DFT results

Compound, Symmetry, Method, Result
NiPTe3, C2/m, r2SCAN+rVV10, total magnetic moment per atom 0.00 μB/atom
Ti2ReB2, P4/mbm, r²SCAN, G 203 GPa; Young's modulus (Y) 485 GPa